First-principles data

Within r2SCAN meta-GGA, WAlO₄ (tungsten aluminum oxide) (I4₁/a, tetragonal) is found to have a DOS near EF (about ±0.4 eV) of 0.449 states/eV per atom and a configurational energy (C2/m ordering taken as zero) of 142.7 meV per atom.